First-principles data

r2SCAN+SOC predicts that a neutral missing zirconium atom (site 2 of 2) in Zr₃Ta₂C₅ (zirconium tantalum carbide) (space group C2/m) (supercell size: 30 atoms) has an average DOS within approximately ±0.4 eV of the Fermi level of 0.181 states/eV per atom.

PBEsol predicts that TaVB4 (space group Immm) has an average DOS within approximately ±0.4 eV of the Fermi level of 0.387 states/eV per atom.